Calculated properties

Q: What does HSE06+D3(BJ) give for P substituting for S (1-fold site) in Bi2OS2 in P4/nmm (25% P)?
A: The calculated highest occupied to lowest unoccupied eigenvalue gap is 0.000 eV.

Task: estimate the PBEsol result for As_Ge (site 4 of 8) in Ge11Si in C2 (1 in 33).
Answer: calculated highest occupied to lowest unoccupied eigenvalue gap 0.000 eV

Q: What does r²SCAN50 give for Se_N in N3WY in R3c (1 in 24)?
A: The calculated highest occupied to lowest unoccupied eigenvalue gap is 3.586 eV, the total spin moment ms of the cell is 1 Bohr magnetons and the largest atomic spin magnetic moment is 0.377 Bohr magnetons.

Task: estimate the r2SCAN result for Tl_Sn in ordered Sn0.5Ge0.5Se0.5Te0.5 in Cc (1 in 8).
Answer: calculated highest occupied to lowest unoccupied eigenvalue gap 0.000 eV

Q: What does r2SCAN give for Mo2N3 in Cm?
A: The calculated highest occupied to lowest unoccupied eigenvalue gap is 0.000 eV.

Task: estimate the PBEsol result for P_S (next to 4 Cd) in ordered Cd0.5Hg0.5S0.5Se0.5 in P3m1 (1 in 9).
Answer: calculated highest occupied to lowest unoccupied eigenvalue gap 0.000 eV

Q: What does r²SCAN+rVV10 give for P substituting for Si (site 1 of 3) in Fe4TiSi3 in P4/mmm (1 in 12)?
A: The calculated highest occupied to lowest unoccupied eigenvalue gap is 0.000 eV.

Q: What does PBEsol give for As2Cr in Pnn2?
A: The calculated highest occupied to lowest unoccupied eigenvalue gap is 0.018 eV.

Q: What does PBEsol give for Rh substituting for Ga in wurtzite GaAs in P63mc (1 in 24)?
A: The calculated highest occupied to lowest unoccupied eigenvalue gap is 0.031 eV.

Task: estimate the rev-vdW-DF2 result for ordered W0.75Mo0.25S1.5Te0.5 in P-6m2.
Answer: calculated highest occupied to lowest unoccupied eigenvalue gap 0.025 eV

Task: estimate the HSE06 result for Li substituting for Ge (site 2 of 2) in 4H-Ge in P63/mmc (12.5% Li).
Answer: calculated highest occupied to lowest unoccupied eigenvalue gap 0.000 eV

Q: What does HSE06+D3(BJ) give for Nb substituting for Ti in TiSn3S5Se3 in Pm (1 in 4)?
A: The calculated highest occupied to lowest unoccupied eigenvalue gap is 0.000 eV.

Task: estimate the WC result for Cd_Cu in Ba2BiCuO6 in I4/mmm (1 in 4).
Answer: calculated highest occupied to lowest unoccupied eigenvalue gap 0.000 eV

Task: estimate the HSEsol result for Cu_i[0] in B3 CTi (54-atom cell).
Answer: calculated highest occupied to lowest unoccupied eigenvalue gap 0.000 eV and largest atomic spin magnetic moment 0.040 Bohr magnetons

Task: estimate the HSE12 result for Si_Ga in As4GaIn5P2 in P3m1 (1 in 4).
Answer: calculated highest occupied to lowest unoccupied eigenvalue gap 0.000 eV

Q: What does LDA give for CGe2Sn in P-6m2?
A: The calculated highest occupied to lowest unoccupied eigenvalue gap is 0.000 eV.

Q: What does r2SCAN give for Ge substituting for Ga (site 2 of 2) in In3Ga2AsSb4 in C2 (1 in 6)?
A: The calculated highest occupied to lowest unoccupied eigenvalue gap is 0.000 eV.

Q: What does SCAN+rVV10 give for Bi_S (site 2 of 2) in 4H-SZn (1 in 16)?
A: The calculated highest occupied to lowest unoccupied eigenvalue gap is 0.000 eV.

Task: estimate the r²SCAN+D3(BJ)-ATM result for Rh_Cu in ilmenite-type CuO3V in R-3 (1 in 8).
Answer: calculated highest occupied to lowest unoccupied eigenvalue gap 0.000 eV

Task: estimate the HSE06 result for C_B (next to 1 As and 3 P) in As3B7P2Sb2 in R3m (1 in 28).
Answer: calculated highest occupied to lowest unoccupied eigenvalue gap 0.000 eV

Q: What does r2SCAN give for Bi substituting for Se (site 3 of 5) in Pb2Sn4SSe5 in P1 (1 in 10)?
A: The calculated highest occupied to lowest unoccupied eigenvalue gap is 0.000 eV.

Task: estimate the optPBE-vdW result for a neutral Sb-on-Ga antisite (site 4 of 7) in Ga7As3Sb4 in Cm (42-atom cell).
Answer: calculated highest occupied to lowest unoccupied eigenvalue gap 0.000 eV

Q: What does rVV10 give for BiSb5Se2Te7 in P3m1?
A: The calculated highest occupied to lowest unoccupied eigenvalue gap is 0.029 eV.

Task: estimate the r2SCAN result for Ge_Ga (next to 1 As and 3 Sb) in As3Ga2In5Sb4 in Cm (1 in 6).
Answer: calculated highest occupied to lowest unoccupied eigenvalue gap 0.000 eV

Q: What does r2SCAN give for ordered Sn0.25Ge0.3125Si0.4375 in P3m1?
A: The calculated highest occupied to lowest unoccupied eigenvalue gap is 0.000 eV.

Task: estimate the r2SCAN result for V_Zn[0] (site 2 of 2) in MnO3Zn2 in Cc (36-atom cell).
Answer: calculated highest occupied to lowest unoccupied eigenvalue gap 0.189 eV

Task: estimate the r2SCAN result for Bi_Sb (6-fold site) in Sb4Te3 in R-3m (1 in 28).
Answer: calculated highest occupied to lowest unoccupied eigenvalue gap 0.000 eV

Q: What does PBEsol give for As substituting for Se (next to 6 Pb) in Pb3SnS2Se2 in Pmm2 (1 in 8)?
A: The calculated highest occupied to lowest unoccupied eigenvalue gap is 0.000 eV.

Task: estimate the HSE06 result for Ca3Ag8 in Im-3m.
Answer: calculated highest occupied to lowest unoccupied eigenvalue gap 0.000 eV

Q: What does PBEsol+D3(BJ) give for Cu_In[0] in AsCuIn2Te2 in I-4m2 (30-atom cell)?
A: The calculated highest occupied to lowest unoccupied eigenvalue gap is 0.000 eV.

Task: estimate the r2SCAN result for Pb_Al in AlCrF6 in R-3 (1 in 4).
Answer: calculated highest occupied to lowest unoccupied eigenvalue gap 0.534 eV

Task: estimate the r²SCAN+rVV10 result for V_Mn[0] in FeMnSnTa in F-43m (32-atom cell) (remark: doubtful: the moment doesn't fit the electron count, so bands are partly filled on this k-mesh).
Answer: calculated highest occupied to lowest unoccupied eigenvalue gap 0.000 eV